Computed values

Within r²SCAN, MgTiSe3 (space group Cm) is found to have an average first-shell bond length around the Se site of 2.738 Å. Within DFT-LDA, monoclinic Zn3Cd4BeSe8 (space group No. 6) is found to have an average first-shell bond length around the Se site of 2.475 Å. monoclinic Al2GaInSe6 (space group No. 8) was studied in GGA-PBEsol, where its average first-shell bond length around the Se site equals 2.444 Å. monoclinic VTaSe5 (space group No. 10) was studied in GGA-PBEsol, where its average first-shell bond length around the Se site equals 2.479 Å. Within GGA-PBE, monoclinic AlGa3Se6 (space group No. 8) is found to have an average first-shell bond length around the Se site of 2.592 Å. Within GGA-PBEsol, monoclinic NbTa3Se10 (space group No. 8) is found to have an average first-shell bond length around the Se site of 2.524 Å. Within GGA-PBE, WSe3 (space group P21/c) is found to have an average first-shell bond length around the Se site of 2.424 Å. monoclinic TiHfSe4 (space group No. 7) was studied in GGA-PBE, where its average first-shell bond length around the Se site equals 2.708 Å. monoclinic SnGe2Se3 (space group No. 8) was studied in r²SCAN, where its average first-shell bond length around the Se site equals 2.910 Å.